Calculated properties

crystal  symmetry  case  theory  remark  result
In2O3(111) (bixbyite), fluorinated with 10.1 F atoms per nm²  -  etch step *InF3 + HF(g) → *InF3-F + H (on 1 O) (HF splitting its H-F bond), at a site with one In that starts bonded to O at 2.09, O at 2.17, O at 2.29, F at 2.11, F at 2.16 and F at 2.24 Å, 1.78 nm² cell  RPBE//r2SCAN+rVV10  not checked against measurements; a surface atom is also pulled from its site; the surface has many forms, and lower ones may exist  ΔE (separated reactants → product) 0.04 eV
clean (001) face of HfO2 in the monoclinic phase  -  C atom (bonded to 3 H and C; one of 2 alike) of intact adsorbed AlMe2(OiPr), coverage 0.95 × 10¹⁴ cm⁻²  HSE06 ΔSCF on r2SCAN+rVV10 geometries  not checked against measurements; the surface is metastable, as it has a lower form; at best metastable, as a reacted form is lower; a bond of the surface opens  chemical shift of the C 1s binding energy against C with 3 H and one C as neighbours in the free AlMe2(OiPr) molecule -0.18 eV
β-Si3N4(0001) with 6.0 NH2 and 6.0 NH per nm²  -  band of the bend of NH bonded to two Si (the 3rd highest in wavenumber of 3 such; one mode per cell) at the reacting site after the step N-H* + SiMe3Cl → N-SiMe2Cl* + CH4, 1.5 nm² cell  PBEsol  not checked against measurements; the product may have lower forms  integrated IR absorption intensity per cell, polarised along the surface normal 0.6 km/mol
reaction of H3PO4(aq) with the silicon nitride model cage Si4(NH)6 that breaks the Si–N bond of Si(OH)-NH at one corner (remaining corners terminated with H)  -  plus 3 explicit H2O, etchant conc. 1 M, proceeding associatively  PBE0-D3(BJ)/SMD//B3LYP-D4  this method missed its lab check  free energy of intermediate 1 (adduct) at 25 °C with respect to the separated reactants -35.8 kJ/mol; Gibbs free energy change from the separated reactants to the second intermediate, an adduct, at 25 °C -38.9 kJ/mol; ΔG(separated reactants → TS2) at 25 °C (H transfer) -40.5 kJ/mol; Gibbs free energy of the third intermediate (adduct) relative to the separated reactants at 25 °C -42.9 kJ/mol
Ta  Im-3m  Pd migration by the interstitial mechanism  r2SCAN  -  Bader charge on Pd at the saddle point -1.50 e; magnetic moment of Pd at the transition state 0 μ_B; V_rel (saddle point) 24.0 Å^3; shortest Pd-Ta interatomic distance at the saddle point 2.36 angstrom
CH2OH adsorbed on Ru(10-15) precovered with 1.8 acac per nm²  -  1.69 nm² cell, acac: acetylacetonate  RPBE//rev-vdW-DF2  the same calculation in rev-vdW-DF2 missed its lab check on clean surfaces; the clean surface's cell may differ in width  adsorption energy penalty vs. the clean surface (positive = weaker binding) -0.03 eV
amorphous In-Ga-Zn oxide (In:Ga:Zn = 2:1:3)  -  O atom (bonded to 1 In and 2 Ga; 3.11 Å from the defect) at an O vacancy (charge +2; the missing O was bonded to 2 Ga and 1 Zn; nearest metals Ga at 1.4 Å, Zn at 2.2 Å, Ga at 2.5 Å, Zn at 2.7 Å and Zn at 2.8 Å)  r2SCAN  such values missed their lab check; a learned potential made the glass; includes a lasting rearrangement of the glass  C_Q (e²qQ/h) of ¹⁷O 4.64 MHz; quadrupole asymmetry parameter η 0.34
gaseous Ta(SH)4  -  name: tetrakis(sulfanyl)tantalum  binary-encounter-Bethe (BEB) theory on G0W0 levels//ωB97X-D3(BJ)  not checked against measurements  maximum total electron-impact ionization cross section 22.7 Å²; electron energy at the ionization cross section maximum 60 eV
gas-phase proton-transfer reaction SiF(OH)3 + H2O → Si(OH)4 + HF  -  -  ωB97X-D3(BJ)  -  Si–F bond distance (reacting bond, first reactant) 1.59 angstrom; Mayer bond index for the Si-F bond that reacts in the first reactant 1.14; Si partial charge in the first reactant (Hirshfeld scheme) 0.59 e; d(H–O) of the reacting bond in the second reactant 0.96 angstrom; MBO(H–O) for the reacting bond in the second reactant 1.00
α-quartz SiO2(10-10) with 7.6 vicinal silanols per nm²  -  etch step (*O)2Si(OH)2 + H2O(g) + H2O(g) → (*O)Si(OH)3 + *OH + H2O(g) (H2O breaking the Si-O back bond, with a second H2O as the proton's relay; once the site has reacted with 1 H2O), 1.31 nm² cell  transition-state theory on HSE06-D3(BJ)//r2SCAN+rVV10  r2SCAN+rVV10 missed its lab check on barriers; a higher saddle may lie on the way  decadic logarithm of the barrier-crossing rate constant in s⁻¹ from the adsorbed state at 25 °C -18.7; decadic logarithm of the barrier-crossing rate constant in s⁻¹ from the adsorbed state at 250 °C -6.0; decadic logarithm of the barrier-crossing rate constant in s⁻¹ from the adsorbed state at 600 °C 0.7
otherwise clean (110)-oriented GaSb surface  -  reaction AsH2C(CH3)3(g) + Cl* → AsHC(CH3)3* + HCl(g) (exchange with a surface group; the molecule's H atom bonds to the surface group's Cl atom, and the rest of the molecule stays on the surface) at a surface Ga atom, H* on an Sb next to the site, 1.58 nm² cell  transition-state theory on ωB97M-V//r2SCAN+rVV10  not checked against measurements; the products lie above the transition state  log k (base 10, s⁻¹) referenced to the adsorbed state, T = 400 °C 4.4; log k (base 10, s⁻¹) referenced to the adsorbed state, T = 550 °C 6.1; log k (base 10, s⁻¹) referenced to the adsorbed state, T = 700 °C 7.3
amorphous In-Ga-Zn oxide (In:Ga:Zn = 2:3:1)  -  O atom (of those within 4 Å) whose 1s level changes most at interstitial H (charge -1)  HSE06 ΔSCF on r2SCAN geometries  not checked against measurements; a learned potential made the glass; some sites aren't minima in HSE06; some sites include a lasting rearrangement of the glass; most sites probably have a lower form  1σ width of the O 1s core-level shift (CLS) distribution for 32 sites 0.42 eV
amorphous SiC:H dielectric whose H atomic fraction is 42% (represented by Si40C44H60)  -  reaction Si-CH3 + HBr → Si-Br + CH4 of one molecule with one Si-CH3 bond, silicon–carbon bond of 1.86 Å taken as representative, attacked silicon with 4 C neighbours, leaving carbon bonded to 3 H and 1 Si at 107°, 113° and 114° to the bond, in the product  r2SCAN+rVV10  the glass is a bond-switching model  internuclear distance r between the attacked silicon and the bromine of the attacking molecule 2.25 angstrom
an O vacancy with added H and OH near the interface of SiO2 on the polar faces of 4H-SiC  -  0.7 Å into the amorphous SiO2 from interface 2, the C face, (000-1), of 4H-SiC against SiO2  r2SCAN  one site in one model; its depth differs with its charge; this method missed its lab check  r(O-H) at charge 0 0.966 angstrom; harmonic ν(O-H) at charge state 0 3714 cm⁻¹; anharmonic O–H stretch-mode frequency at charge state 0 3507 cm⁻¹; harmonic O-D stretch wavenumber at charge state 0 2704 cm⁻¹; anharmonic O–D stretching-mode wavenumber (q = 0) 2594 cm⁻¹
gas-phase ligand exchange SiH(N(CH3)2)3 + Al(CH3)3 → SiH(CH3)(N(CH3)2)2 + Al(N(CH3)2)(CH3)2  -  -  transition-state theory with Eckart tunneling on PW6B95-D3(BJ)//ωB97X-D3(BJ)  not checked against measurements; a lower saddle may exist  log10 rate constant (cm3 molecule-1 s-1, 100 °C, high-P limit) -20.7; log10 rate constant (cm3 molecule-1 s-1, 200 °C, high-P limit) -19.8; log10 rate constant (cm3 molecule-1 s-1, 300 °C, high-P limit) -19.1; log10 rate constant (cm3 molecule-1 s-1, 400 °C, high-P limit) -18.6
H3O⁺-assisted cleavage of the Si–N bond of Si(NH2)(OH)2-N(SiH3)2 (a Si3N4 model cluster) by H3PO4 in water  -  1 M pre-complexed etchant, +3 explicit H2O, associative route  r2SCAN-D4/SMD//B3LYP-D4  this method missed its lab check; the change with temperature is unreliable; probably overstates the barrier, as another protonated group would leave first; ωB97M-V's Si-N barriers are far below those from measured etch rates  log10 of the Eyring rate constant per bond (s⁻¹) at 80 °C and 1 M preassociated etchant 7.7; log10 of the Eyring rate constant per bond (s⁻¹) at 160 °C and 1 M preassociated etchant 8.2
interstitial O near the Ge(001)/GeO2 interface  -  d = 5.2 Å from interface 1 into a-GeO2, first shell: 1 Ge / 1 O (charge 0), 2 Ge (charge -2)  HISS  one site in one model; shallow levels aren't counted; the defect moves or rebonds away from this site; its depth differs with its charge  stable charge state at the Ge VBM 0.00 e; defect charge state with the Fermi level at the Ge conduction band edge -2 e
interstitial O near the interface of amorphous SiO2 on amorphous InGaZnO4  -  1.2 Å into the amorphous InGaZnO4 from interface 1, bonded to 1 In + 1 O at charge +2, bonded to 2 Ga + 1 In at charge -2  HISS  one site in one model; a metastable level in HSE06; the glass itself may hold the carrier; the defect moves or rebonds away from this site; the same calculation in HSE06 missed its lab check  Et − Ev (0/-1), a-InGaZnO4 2.90 eV
a free-standing (101) film of 6 cation layers cut from tetragonal (P42/nmc) ZrO2  -  indexed on a 3.6 × 3.6 × 5.2 Å cell, with 2 H2O taken up on each face, doped with 2 La for Zr and 1 O vacancy per 45 Å² cell, dopants in the outermost cation layer  one-shot HSE06 on r2SCAN+rVV10 orbitals and geometries  the same calculation in r2SCAN+rVV10 missed its lab check; includes a lasting rearrangement of the host  segregation energy relative to the film center (negative if favorable) -0.683 eV per La
amorphous InGaZnO4 with a surface OH density of 6.9 nm⁻²  -  surface O atom (bonded to H and Ga, and to Ga of the adsorbate; donating an H bond to O; 1.7 Å below the adsorbate-free surface's top heavy atom) beside the adsorbed product of the step O-Ga(NMe2)2* + H2O → O-Ga(NMe2)(OH)* + HNMe2 (earlier: Ga(NMe2)3 monomer binds at O-H and loses NMe2 as HNMe2), coverage 0.86 × 10¹⁴ cm⁻²  r2SCAN on r2SCAN+rVV10 geometries  one small patch, and a learned potential made the glass; the surface is metastable, as it has a lower form; the product may have lower forms  Q_Bader of O (ground state) -1.34 e; atoms-in-molecules (AIM) charge on O with the core vacancy present and its charge counted -0.94 e
interstitial hydrogen near the interface between amorphous HfO2 and monolayer WSe2  -  0.4 Å into the monolayer WSe2 from interface 2, bonded to 1 O at charge +1, bonded to 2 Hf at charge -1, Fermi level at the VBM of monolayer WSe2, against H2 molecules  HISS  one site in one model; its depth differs with its charge; not checked against measurements  E_form(q = -1) 2.31 eV
splitting of RhCl(PF3)2* into co-products RhCl(PF3)* and PF3* on the (100) face of rhodium  -  -  RPBE//rev-vdW-DF2  this method puts whole depositions too far uphill; a bond is so stretched that an adsorbate may be little more than its pieces  ΔrE for separately adsorbed species -0.47 eV
Mo-doped MgZnO2 (Pmc2₁) with 3.12% of the Mg sites replaced by Mo (6.6×10²⁰ cm⁻³)  -  ordered alloy, periodic array of neutral dopants, at the undoped r2SCAN lattice, site symmetry 1, no spin-orbit coupling  r2SCAN  not checked against measurements  theoretical host bandgap before doping 2.659 eV
rutile SnO2  P42/mnm  Nb on Sn's site next to Zn on Sn's site, charge +1, spin 1, about C1 symmetry, nucleus: Nb with 6 O at 1.83 to 2.10 Å, part of the defect, 4.89 Å from the atom with the most spin  HSE06  -  Voronoi spin population of the atom -0.002 electrons; Nd↑ − Nd↓ in the atom's PAW sphere -0.002 electrons
SiHI2 adsorbed on Si-terminated tetragonal WSi2(112) precovered with 4.0 N(CH3)2 per nm²  -  A = 1.24 nm²  r2SCAN+rVV10//rev-vdW-DF2  the same calculation in rev-vdW-DF2 missed its lab check on clean surfaces; an adsorbed state may be short-lived  adsorption energy penalty vs. the clean surface (positive = weaker binding) 1.05 eV
cubic Y2O3  Ia-3  N on O's site next to a vacancy of O, charge +2, spin 1/2, about C1 symmetry, nucleus: O with 4 Y at 2.22 to 2.42 Å, 4.16 Å from the atom with the most spin  PBEsol on HSE06 geometries  -  a_iso(¹⁷O) -3.19 MHz; uniaxial hyperfine constant b of the oxygen-17 nucleus (A∥ = a + 2b) -4.20 MHz; CQ(¹⁷O) -1.09 MHz; Voronoi spin population of the atom 0.027 electrons
amorphous In-Ga-Zn-O (In:Ga:Zn = 1:4:1)  -  O atom (bonded to 3 Ga; 2.37 Å from the defect) at an O vacancy holding two H (charge 0; as two H on metals; the missing O was bonded to 2 Ga and 1 Zn; nearest metals Ga at 1.8 Å, Ga at 2.4 Å, Zn at 2.6 Å, Ga at 3.0 Å and Ga at 3.6 Å)  LAK on r2SCAN geometries  such values missed their lab check; a learned potential made the glass; includes a lasting rearrangement of the glass  C_Q (e²qQ/h) of ¹⁷O 6.26 MHz
amorphous Ga-Zn oxide (Ga:Zn = 5:1)  -  Ga atom (bonded to 4 O; to 5 O without the defect; 2.06 Å from the defect) at an O vacancy with one H 2.9 Å away (charge -1; as H on metal; the missing O was bonded to 3 Ga; the metals nearest to the vacant site are Ga at 1.5 Å, Ga at 1.6 Å, Ga at 2.1 Å, Ga at 3.1 Å and Ga at 3.5 Å)  r2SCAN  such values missed their lab check; a learned potential made the glass; metals trap two of the electrons  ⁷¹Ga C_Q -23.8 MHz; quadrupole asymmetry parameter η 0.43
gas-phase reaction ReCp(CO)2(NCMe) → ReCp(CO)2 + MeCN  -  NCMe: acetonitrile  a collision-limit estimate on PBE0-D3(BJ)  not checked against measurements  upper limit of log10 k∞ (k∞ in s⁻¹) at 200 °C -2.4; upper limit of log10 k∞ (k∞ in s⁻¹) at 300 °C 1.1
reaction Ru(tmm)(CO)3* → Ru(CH2C(CH)CH2)(CO)3* + H* on Al-terminated RuAl(100) precovered with 1.9 tmm per nm²  -  1.61 nm² cell, tmm: trimethylenemethane  RPBE//rev-vdW-DF2  the reactant is unbound in this method, so this means little  activation barrier relative to the adsorbed reactant 0.84 eV
W_2 cluster on 1L-WS2  -  most stable structure located, not reacted with the substrate  HSE06+D3(BJ)//r2SCAN+rVV10  the same calculation in r2SCAN+rVV10 missed its lab check; the intact adatom is only metastable; rests on an intact structure that is metastable against reacting with the surface  energy gain per atom on clustering of isolated adatoms (positive if clustering is favorable) 1.37 eV; single-atom removal energy, referenced to an isolated adatom on the surface 2.75 eV
interstitial O near the interface of amorphous Al2O3 on amorphous InGa3Zn2O8  -  5.4 Å into the amorphous Al2O3 from interface 1, bonded to 1 Al + 1 O at charge 0, bonded to 3 Al at charge -2, Fermi level at the VBM of amorphous InGa3Zn2O8, against O2 molecules  r2SCAN  one site in one model; not checked against measurements  E_form(q = 0) 0.84 eV; E_form(q = -1) 2.35 eV; E_form(q = -2) 2.85 eV